First-principles data

## one N atom on free-standing monolayer h-BN with a divacancy
r2SCAN+rVV10 results
remark: r2SCAN+rVV10 missed the one such barrier measured; bonds of the sheet break open; the top is no saddle, but the path's highest minimum; only between two bound sites, not for getting free; leaving the opening costs more; changing places with one of the sheet's atoms may be far easier
barrier to pass through the sheet from where it lands: 0.00 eV

## Ni adatom on free-standing single-layer hexagonal BN with a four-atom vacancy (one N plus its three nearest neighbours) whose 6 rim atoms are singly H-terminated
r2SCAN+rVV10 results
remark: not checked against measurements; assumes that the spin changes freely
barrier to pass through the sheet from where it lands: 0.56 eV

## single Zr atom on a suspended 1T-PtSe2 monolayer containing a single Pt vacancy
RPBE on r2SCAN+rVV10 geometries results
remark: not checked against measurements; may not be converged; the atom pulls one of the sheet's from its place; from below, a trap on the path costs more to leave; leaving the opening costs more
barrier to pass through the sheet from where it lands (from above): 5.54 eV
barrier to pass through the sheet from where it lands (from below): 0.70 eV

## single Ga atom on free-standing monolayer 1H-MoTe2 with one Te of the top layer substituted by O
r2SCAN+rVV10 results
remark: not checked against measurements
barrier to pass through the sheet from where it lands (from above): 2.51 eV
barrier to pass through the sheet from where it lands (from below): 1.89 eV

## single Sc atom on free-standing graphene with a divacancy co-doped by N and O alternating over its 4 rim sites
HSE06+rVV10 on r2SCAN+rVV10 geometries results
remark: not checked against measurements; leaving the opening costs more
barrier to pass through the sheet from where it lands: 0.71 eV

## one phosphorus atom on free-standing monolayer hexagonal BN with a B monovacancy whose 3 surrounding atoms are replaced by O
HSE06-D3(BJ) on r2SCAN+rVV10 geometries results
remark: r2SCAN+rVV10 missed the one such barrier measured; bonds of the sheet break open; the atom probably desorbs more easily than it passes; assumes that the spin changes freely; partly strain, at r2SCAN+rVV10's lattice constant
barrier to pass through the sheet from where it lands: 2.37 eV

## one Cr atom on free-standing monolayer 1H-MoS2 with two S vacancies, one in each face and as close as they can be, at 4% biaxial tension
r2SCAN+rVV10 results
remark: not checked against measurements; assumes that the spin changes freely
barrier to pass through the sheet from where it lands: 1.82 eV